Simulation summary

crystal & symmetry & case & theory & remark & result & lab value \\
\hline
orthorhombic Sn2GeO6(010) surface & Pbcn, no. 60 & - & r2SCAN+rVV10 & - & surface energy 1.62 J/m2 & - \\
tetragonal Ag2Ir4Sc5Na & I4/mmm, no. 139 & - & r²SCAN & - & volume 18.3 Å³/atom & - \\
orthorhombic RuNiW2 & Pmmn, no. 59 & neutral nickel vacancy (VNi) & r²SCAN & - & change of the net moment by a vacancy 0.00 μB & - \\
tetragonal CuSc2C & P4/nmm, no. 129 & - & r²SCAN & - & density 4.55 g/cm³; energy above competing phases 88 meV/atom; cohesive energy 5.31 eV/atom; states at Fermi level 0.54 per eV per atom & - \\
tetragonal Ga2ZnNi9 & P4/mmm, no. 123 & - & r²SCAN & - & net magnetic moment 0.28 μB/atom & - \\
orthorhombic LaSbO3 & Pnma, no. 62 & nitrogen substitutional on oxygen (NO) & the study of a defect (r2SCAN, against HSE06's band edges, with one trapped carrier's self-interaction removed) & - & defect's formation energy in mid-gap, under the growth that favours it 2.24 eV & - \\
tetragonal HfZnBa2GeO3 & P4/nmm, no. 129 & - & PBEsol & - & surface energy of the lowest termination of the easiest face 0.32 J/m²; work function of the lowest termination of the easiest face 1.96 eV & - \\
rhombohedral V2Al7Be2CsO18 & R-3m, no. 166 & - & r²SCAN & - & density 3.64 g/cm³; cohesive energy 6.14 eV/atom & - \\
Cu16O7N & I-43m & - & r²SCAN & - & net magnetic moment 0.00 μB/atom & - \\
orthorhombic Cu2RhLa2 & Cmcm, no. 63 & - & r²SCAN & - & volume 22.0 Å³/atom & - \\
monoclinic Rh3BiO6 & C2/m, no. 12 & - & r²SCAN & - & volume 13.2 Å³/atom & - \\
monoclinic Pd7CuS8 & P2/m, no. 10 & - & r²SCAN & - & shear modulus 33 GPa; Young's modulus 90 GPa & - \\
AgC12As4N12F31 & P1 & - & HSE06+D3 & - & formation energy -1.22 eV/atom & - \\
tetragonal Hg2GeTe4(101) surface & I-4, no. 82 & - & r2SCAN+rVV10 & may be polar & surface energy 0.41 J/m2 & - \\
tetragonal GaTa9CsTe4(001) surface & P4/mmm, no. 123 & - & r²SCAN & on (001), nearest to Ta and Te & barrier to splitting gaseous H2 in r2SCAN 1.61 eV; transition-state energy for splitting H2 in r2SCAN 1.61 eV & - \\
orthorhombic Ti2ThK2O7 & Cmc21, no. 36 & - & r²SCAN & - & formation energy -3.24 eV/atom & - \\
CaC2 & P-3m1 & - & r2SCAN+rVV10 & - & net magnetic moment 0.00 μB/atom & - \\
tetragonal UPrP2 & P4/mmm, no. 123 & - & r²SCAN & - & formation energy -1.52 eV/atom & - \\
tetragonal BeFe8BAs4 & I422, no. 97 & - & r²SCAN & - & net magnetic moment 1.38 μB/atom & - \\
orthorhombic Ti2Pb3O7 & Cmc21, no. 36 & - & r2SCAN+rVV10 & - & bulk modulus 79 GPa & - \\
orthorhombic GaO & Pbca, no. 61 & - & r²SCAN & - & shear modulus 49 GPa; Young's modulus 123 GPa & - \\
orthorhombic Fe2MgO4 & Imma, no. 74 & - & r²SCAN & - & formation energy -2.09 eV/atom & Fe2MgO4 (magnesioferrite, Fd-3m): formation enthalpy -1427 kJ/mol (298.15 K) \\
tetragonal Ta2O5 & I4/mmm, no. 139 & - & r²SCAN & - & formation energy -3.05 eV/atom & Ta2O5 (phase not stated): formation enthalpy -2100 kJ/mol (298 K) \\
rhombohedral Sc6AuLiI12(13-41) surface & R-3, no. 148 & - & r2SCAN+rVV10 & - & surface energy 0.32 J/m2 & - \\
monoclinic Ga2Pt3Si4(11-1) surface & C2/m, no. 12 & - & RPA, on RPBE's structures & - & adsorption energy of H in the RPA -0.17 eV; adsorption energy of CO in the RPA -0.02 eV; adsorption energy of H less that of CO in the RPA -0.15 eV & - \\
orthorhombic NbCu2CsS4 & P2221, no. 17 & - & r2SCAN+rVV10 & - & formation energy -0.99 eV/atom & - \\
LaRhSe3 & Pnma & - & r²SCAN & - & bulk modulus 85 GPa & - \\
tetragonal ZnCu4Y4Ca(130) surface & P4/m, no. 83 & - & r²SCAN & - & surface energy 1.10 J/m2 & - \\
Hg4Zr12N11 & P-3m1 & - & r²SCAN & - & calculated band gap 0.00 eV & - \\
tetragonal Sn5Ag3P6 & I-42m, no. 121 & - & r²SCAN & - & calculated least direct gap 0.72 eV & - \\
rhombohedral AsTe3 & R-3, no. 148 & - & HSE06 & - & calculated band gap 0.00 eV & - \\
monoclinic Co3SbTe3Se2 & P21, no. 4 & - & r²SCAN & - & volume 20.2 Å³/atom & - \\